When polar orthorhombic (Pca21) ZrO2 with Ge on 6.25% of the cation sites (single-domain (001) epitaxial film at -3% in-plane biaxial strain, single Zr30Ge2O64 SQS, 1 ∥ long axis, 3 ∥ polarization defined relative to the fluorite phase) is calculated with r2SCAN+rVV10 (remark: not checked against measurements), the d33,eff of a clamped film along the film normal is -2.20 pm/V.
When Mg-substituted wurtzite ZnO (16.7% cation-site substitution) ((0001) film, biaxial strain ε = -3%, one Zn40Mg8O48 quasirandom cell, no domain walls) is calculated with DFT (r2SCAN) (remark: the same calculation in r2SCAN+rVV10 missed its lab check), the d33,eff of a clamped film along the film normal is 3.49 pm/V.
When the polar o-phase of Hf0.5Zr0.5O2 (Pca2₁) (single-domain (101) epitaxial film at 0% in-plane biaxial strain, single Hf16Zr16O64 SQS, 1 ∥ long axis, 3 ∥ polarization defined relative to the fluorite phase) is calculated with DFT-PBEsol (remark: not checked against measurements), the d33,eff of a clamped film along the film normal is -3.72 pm/V.
When vacancy-compensated Nd-doped Pca2₁ HfO2, Nd on 6.25% of cation sites and vacancies on 1.56% of O sites (single-domain (001) epitaxial film at -2% in-plane biaxial strain, single Hf30Nd2O63 SQS, 1 ∥ long axis, 3 ∥ polarization defined relative to the fluorite phase) is calculated with r2SCAN+rVV10 (remark: not checked against measurements), the d33,eff of a clamped film along the film normal is -2.57 pm/V.
When vacancy-compensated Y-doped Pca2₁ ZrO2, Y on 6.25% of cation sites and vacancies on 1.56% of O sites (single-domain (001) epitaxial film at -2% in-plane biaxial strain, single Zr30Y2O63 SQS, 1 ∥ long axis, 3 ∥ polarization defined relative to the fluorite phase) is calculated with DFT (LDA) (remark: not checked against measurements; functionals disagree widely), the d33,eff of a clamped film along the film normal is -2.81 pm/V.
When wurtzite GaN with B on 4.17% of the cation sites ((0001) film at +3% biaxial strain, one quasi-random Ga46B2N48 cell, single domain) is calculated with DFT (LDA) (remark: the same calculation in r2SCAN+rVV10 missed its lab check), the d33,eff of a clamped film along the film normal is 3.20 pm/V.
We ran r2SCAN+rVV10 on polar orthorhombic (Pca21) Hf0.5Zr0.5O2 with Mg on 3.12% of the cation sites and compensating vacancies on 1.56% of the O sites ((001) film at +1% biaxial strain, one quasi-random Zr16Hf15MgO63 cell, single domain, axis 1 the long one and 3 along the polarization as counted from fluorite) (remark: not checked against measurements) and found that its d33,eff of a clamped film along the film normal is -4.47 pm/V.
When wz-AlN with Si and compensating vacancies on 6.25% and 2.08% of the cation lattice sites, respectively ((0001) film, biaxial strain ε = -1%, one Al44Si3N48 quasirandom cell, no domain walls) is calculated with DFT (r2SCAN) (remark: the same calculation in r2SCAN+rVV10 missed its lab check), the d33,eff of a clamped film along the film normal is 3.22 pm/V.
When polar orthorhombic (Pca21) Hf0.5Zr0.5O2 with Ce on 12.5% of the cation sites ((111) film at -2% biaxial strain, one quasi-random Hf14Zr14Ce4O64 cell, single domain, axis 1 the long one and 3 along the polarization as counted from fluorite) is calculated with r2SCAN+rVV10 (remark: not checked against measurements), the d33,eff of a clamped film along the film normal is -4.09 pm/V.
When Be-substituted wurtzite ZnO (8.33% cation-site substitution) ((0001) film, biaxial strain ε = +2%, one Zn44Be4O48 quasirandom cell, no domain walls) is calculated with DFT (r2SCAN) (remark: the same calculation in r2SCAN+rVV10 missed its lab check), the d33,eff of a clamped film along the film normal is 7.88 pm/V.
When Sc-substituted wurtzite GaN (25% cation-site substitution) ((0001) film, biaxial strain ε = -2%, one Ga36Sc12N48 quasirandom cell, no domain walls) is calculated with DFT (r2SCAN) (remark: the same calculation in r2SCAN+rVV10 missed its lab check), the d33,eff of a clamped film along the film normal is 2.87 pm/V.
When Sc-substituted wurtzite AlN (8.33% cation-site substitution) ((0001) film, biaxial strain ε = -2%, one Al44Sc4N48 quasirandom cell, no domain walls) is calculated with DFT (r2SCAN) (remark: not checked against measurements), the d33,eff of a clamped film along the film normal is 3.27 pm/V.
We ran DFT-PBEsol on Y-substituted wurtzite AlN (16.7% cation-site substitution) ((0001) film, biaxial strain ε = -1%, one Al40Y8N48 quasirandom cell, no domain walls) (remark: the same calculation in r2SCAN+rVV10 missed its lab check) and found that its d33,eff of a clamped film along the film normal is 5.90 pm/V.
When vacancy-compensated La-doped Pca2₁ ZrO2, La on 6.25% of cation sites and vacancies on 1.56% of O sites (single-domain (001) epitaxial film at -2% in-plane biaxial strain, single Zr30La2O63 SQS, 1 ∥ long axis, 3 ∥ polarization defined relative to the fluorite phase) is calculated with DFT (LDA) (remark: not checked against measurements; functionals disagree widely), the d33,eff of a clamped film along the film normal is -3.91 pm/V.
We ran DFT (LDA) on wurtzite AlN with Ca on 8.33% of the cation sites and Zr on 8.33% of the cation sites ((0001) film at -2% biaxial strain, one quasi-random Al40Ca4Zr4N48 cell, single domain) (remark: the same calculation in r2SCAN+rVV10 missed its lab check) and found that its d33,eff of a clamped film along the film normal is 4.38 pm/V.
When polar orthorhombic (Pca21) ZrO2 with Ti on 6.25% of the cation sites ((111) film at +2% biaxial strain, one quasi-random Zr30Ti2O64 cell, single domain, axis 1 the long one and 3 along the polarization as counted from fluorite) is calculated with DFT (LDA) (remark: not checked against measurements), the d33,eff of a clamped film along the film normal is 0.20 pm/V.
We ran DFT (LDA) on Ga-substituted wurtzite Al0.67Sc0.33N (8.33% cation-site substitution) ((0001) film, biaxial strain ε = -1%, one Al28Sc16Ga4N48 quasirandom cell, no domain walls) (remark: the same calculation in r2SCAN+rVV10 missed its lab check) and found that its d33,eff of a clamped film along the film normal is 10.62 pm/V.
We ran DFT (r2SCAN) on polar orthorhombic (Pca21) Hf0.5Zr0.5O2 with La on 6.25% of the cation sites and compensating vacancies on 1.56% of the O sites ((111) film at -1% biaxial strain, one quasi-random Hf15Zr15La2O63 cell, single domain, axis 1 the long one and 3 along the polarization as counted from fluorite) (remark: not checked against measurements) and found that its d33,eff of a clamped film along the film normal is -5.92 pm/V.
When (Zn, Ti)-codoped w-AlN with Zn on 16.7% and Ti on 16.7% of cation sites ((0001) film, biaxial strain ε = +2%, one Al32Zn8Ti8N48 quasirandom cell, no domain walls) is calculated with DFT (LDA) (remark: the same calculation in r2SCAN+rVV10 missed its lab check), the d33,eff of a clamped film along the film normal is 11.45 pm/V.
When Sc-substituted wurtzite GaN (16.7% cation-site substitution) ((0001) film, biaxial strain ε = -1%, one Ga40Sc8N48 quasirandom cell, no domain walls) is calculated with r2SCAN+rVV10 (remark: this method missed its lab check), the d33,eff of a clamped film along the film normal is 2.95 pm/V.
We ran DFT (LDA) on wurtzite AlN with Mg on 8.33% of the cation sites and Hf on 8.33% of the cation sites ((0001) film at +3% biaxial strain, one quasi-random Al40Mg4Hf4N48 cell, single domain) (remark: the same calculation in r2SCAN+rVV10 missed its lab check) and found that its d33,eff of a clamped film along the film normal is 15.85 pm/V.
We ran DFT (r2SCAN) on vacancy-compensated Ga-doped Pca2₁ ZrO2, Ga on 6.25% of cation sites and vacancies on 1.56% of O sites (single-domain (111) epitaxial film at 0% in-plane biaxial strain, single Zr30Ga2O63 SQS, 1 ∥ long axis, 3 ∥ polarization defined relative to the fluorite phase) (remark: not checked against measurements) and found that its d33,eff of a clamped film along the film normal is -4.68 pm/V.
When wurtzite GaN ((0001) film at -2% biaxial strain, single domain) is calculated with DFT (r2SCAN) (remark: not checked against measurements), the d33,eff of a clamped film along the film normal is 1.17 pm/V.
When polar orthorhombic (Pca21) Hf0.5Zr0.5O2 with Ca on 3.12% of the cation sites and compensating vacancies on 1.56% of the O sites ((001) film at +3% biaxial strain, one quasi-random Zr16Hf15CaO63 cell, single domain, axis 1 the long one and 3 along the polarization as counted from fluorite) is calculated with DFT (LDA) (remark: not checked against measurements), the d33,eff of a clamped film along the film normal is -7.11 pm/V.